First-principles data

gaseous SF4Br, name: bromotetrafluorosulfur | binary-encounter-Bethe (BEB) theory on Hartree-Fock orbitals with an ωB97M-V threshold (remark: not checked against measurements; a species has a lower, rearranged form) | total electron ionization cross section at 12 eV 0.0349 Å² | total electron ionization cross section at 15 eV 0.499 Å² | total electron ionization cross section at 20 eV 1.71 Å² | total electron ionization cross section at 30 eV 4.55 Å² | total electron ionization cross section at 50 eV 7.69 Å²
gas-phase conversion of GaH(CH<sub>3</sub>)<sub>2</sub> to GaH<sub>2</sub>(CH<sub>3</sub>) via protonolysis by H<sub>2</sub> with release of CH<sub>4</sub> | r2SCAN-D4//ωB97X-D3(BJ) | ΔH<sub>rxn</sub> at 298 K -23.1 kJ/mol
the reaction SiHF2* → SiHF* + F* on Si-terminated HfSi(210) (axes b < c < a) | optB88-vdW//rev-vdW-DF2 (remark: the same calculation in rev-vdW-DF2 missed its lab check) | activation energy from the adsorbed reactant 0.24 eV
single titanium adatom at an A-type step, with its square microfacet, on Cu(111) | r2SCAN+rVV10 (remark: this method missed its lab check on barriers; the adatom is metastable, as it's lower once it enters or rearranges the surface) | E<sub>a</sub> for hopping on the upper terrace 0.045 eV | energy barrier for hops parallel to the step, at its lower edge 0.143 eV | downhill hopping barrier across the step, from the upper edge 0.890 eV | additional step-edge barrier for hopping down, taken as descent saddle energy minus terrace saddle energy 0.845 eV | step-descent barrier by exchange, from the upper step edge 0.522 eV | Ehrlich-Schwoebel (ES) barrier, exchange mechanism, as descent saddle minus terrace saddle 0.476 eV
Q³ α-cristobalite SiO<sub>2</sub>(101) surface (4.9 SiOH nm⁻²), band of the Si-O stretch of OH bonded to Si (mixed with the bend of OH bonded to Si; motion of the slab's own bonds; the lower in wavenumber of 2 such; 3 modes per cell) at the reacting site before the step Sn-O-H* + HfCl4 → Sn-O-HfCl3* + HCl (earlier: SnCl4 binds at O-H and loses Cl as HCl, then H2O replaces the grafted group's Cl with OH, releasing HCl (three times)), 1.6 nm² cell | rev-vdW-DF2 (remark: such values missed their lab check in r2SCAN+rVV10) | mean harmonic wavenumber weighted by IR intensity 889 1/cm
gas-phase ion-pair formation e⁻ + CrCpF → CrF⁺ + Cp⁻ + e⁻ | PBE0-D3(BJ)//ωB97X-D3(BJ) (remark: not checked against measurements) | thermochemical onset at 0 K 9.51 eV
non-crystalline In–Ga–Zn oxide with [In]:[Ga]:[Zn] = 2:1:1, hydroxyl's O at interstitial H (charge -1; with two electrons trapped on metals) | HSE06 on r2SCAN geometries (remark: such values missed their lab check; a learned potential made the glass; most sites may ionize in a larger cell; some sites aren't minima in HSE06; most sites include a lasting rearrangement of the glass; most sites are probably less stable than at charge +1) | mean magnitude of the ¹⁷O quadrupolar coupling constant C_Q over 33 sites 5.37 MHz | minimum absolute nuclear quadrupole coupling constant C_Q of oxygen-17 among 33 sites 2.08 MHz | largest absolute ¹⁷O NQCC (C_Q) of 33 oxygen sites 7.15 MHz | ¹⁷O NQCC (C_Q) magnitude scatter (1σ, N = 33 sites) 1.06 MHz | site-averaged magnitude of C_Q for ¹⁷O coordinated to 2 In and 1 Zn (6 sites) 5.57 MHz
Mg transport along the coincidence interface of Rh(111) with α-Al<sub>2</sub>O<sub>3</sub>(0001), Al-terminated, matched at 3:1 surface cells, rotated by 30°, Al2O3 strained by -2.2% and -2.2% | RPBE (remark: the same calculation in r2SCAN missed its lab check; an idealized interface; the cell's two interfaces act on each other across the thin layer) | Q along [-101] (formation + migration) 1.61 eV | Q along [1-21] (formation + migration) 1.61 eV | activation energy difference relative to bulk diffusion, along the easiest direction -1.70 eV | segregation-corrected activation energy difference, Q<sub>gb</sub> + E<sub>seg</sub> − Q<sub>bulk</sub> (easiest direction) -2.27 eV
Al on Si's site with added H near the interface of nitrided SiO2 on the polar faces of 4H-SiC, 0.5 Å into the 4H-SiC from interface 1, the Si face, (0001), of 4H-SiC against nitrided SiO2 | r2SCAN (remark: one site in one model; its depth differs with its charge; not checked against measurements) | E<sub>bind</sub> relative to an isolated H atom (Fermi energy at the 4H-SiC VBM, positive for exothermic binding) 4.24 eV | binding energy relative to an isolated H atom with the Fermi level at midgap of 4H-SiC (positive = bound) 2.93 eV
transition state in the aqueous cleavage of the Si-O bond of Si(CH3)2-O in the ring Si(CH3)2O(SiH2O)3 (a cluster model of a low-k organosilicate) by water (helped by H3PO4), 3 further explicit waters, etchant at 1 mol/L, direct path with no adduct; at this point: Si-O forms, Si-O breaks and 2 H transfers | B3LYP-D4/C-PCM | Si-O bond distance (bond to the leaving group) 1.944 angstrom | magnitude of the imaginary vibrational frequency 391 1/cm | d(Si–O) of the forming bond 1.955 angstrom | ∠(incoming group···central atom–leaving group) 174 °
CH<sub>3</sub>OH(ads) → CH<sub>2</sub>OH(ads) + H(ads) on Ru(10-15) with 2.2 nm⁻² of preadsorbed trimethylenemethane, 1.35 nm² cell, tmm: trimethylenemethane | RPBE//rev-vdW-DF2 (remark: not checked against measurements; the layer rearranges into a lower form than its reference; the layer has a lower arrangement that the search missed; the search may have missed a lower arrangement of the layer) | reaction energy at infinite separation of the adsorbed species -0.12 eV
monoclinic HfO<sub>2</sub>, Rh incorporated on the Hf sublattice, charge 0, spin 1/2, about C1 symmetry, nucleus: O with 1 Rh at 1.96 Å and 2 Hf at 2.07 to 2.09 Å, 1.96 Å from the atom with the most spin | PBEsol on HSE06 geometries | isotropic part of the ¹⁷O hyperfine tensor -1.16 MHz | uniaxial hyperfine constant b of the oxygen-17 nucleus (A∥ = a + 2b) -3.72 MHz | ¹⁷O C<sub>Q</sub> -5.93 MHz | site spin magnetisation (Voronoi-cell integration) 0.013 electrons
4H-SiC (space group P63mc), Cl on C's site next to Ti on Si's site, 4H polytype, charge 0, spin 1/2, on the quasi-cubic site of C and the quasi-cubic site of Si, about Cs symmetry, nucleus: C with 3 Si at 1.84 to 1.87 Å and 1 Ti at 1.96 Å, 1.96 Å from the atom with the most spin | HSE06 (remark: the ground state is unsure) | A<sub>iso</sub>(¹³C) -9.11 MHz | axial component b of the carbon-13 hyperfine tensor (A∥ = a + 2b) 0.75 MHz | site spin magnetisation (Voronoi-cell integration) -0.012 electrons | net s-electron spin within the atom's projector augmented-wave sphere -0.002 electrons | integrated p spin density inside the atomic PAW sphere -0.015 electrons
clean GaN(10-10) surface, reaction C3H8(g) → CH(CH3)2* + H* (dissociative adsorption; CH(CH3)2 goes to the Ga atom and H to the N atom) at two top atoms that face each other across a trough (bare Ga and bare N), 1.32 nm² cell | RPBE//r2SCAN+rVV10 (remark: r2SCAN+rVV10 missed its lab check on barriers) | E<sub>a</sub> (relative to the adsorbed state) 1.03 eV | TS energy vs. separated reactants 1.23 eV | energy barrier of the reverse step 1.41 eV | overall barrier height, largest energy difference between any state and a later, higher one 1.23 eV
Au (space group Fm-3m, No. 225), vacancy-mediated Be diffusion, on Au's site, paired with a vacancy of Au | r2SCAN | Q<sub>B</sub>(Be, TS) from Bader charge analysis 1.57 e | Be magnetic moment at the saddle point 0 Bohr magnetons | transition-state relaxation volume -11.0 Å^3 | minimum Be-Au distance at the transition state 2.35 angstrom
Ir (space group Fm-3m, No. 225), H-N interstitial pair, 108-site supercell, 3.27 Å apart, sharing 1 host neighbour, H beside 6 Ir, N beside 4 Ir | RPBE on rescaled r2SCAN geometries (remark: not checked against measurements) | pair binding energy (positive when binding is favorable) -0.020 eV